{"compound": "amorphous La57Zr43 oxynitride with 40% N", "method": "DFT-r2SCAN", "remark": "a learned potential made the glass", "static dielectric constant": 29.005}
{"compound": "a-HfO2-SiO2 (31 mol% SiO2, balance HfO2)", "method": "r2SCAN+rVV10", "remark": "a learned potential made the glass", "electronic dielectric constant": 3.67, "static dielectric constant": 13.6}
{"compound": "a-HfO2-ZrO2-Ta2O5 (molar ratio 81.9:14.5:3.6)", "method": "DFT-r2SCAN", "remark": "a learned potential made the glass", "static dielectric constant": 19.612}
{"compound": "a-B58C6Si36 (2.074 g/cm3)", "method": "r2SCAN+rVV10", "remark": "a learned potential made the glass", "Cahill-Pohl minimum thermal conductivity at 300 K [W/(m K)]": 1.4, "Cahill-Pohl minimum thermal conductivity at high temperature [W/(m K)]": 1.9, "longitudinal speed of sound [km/s]": 8.74, "transverse speed of sound [km/s]": 5.36}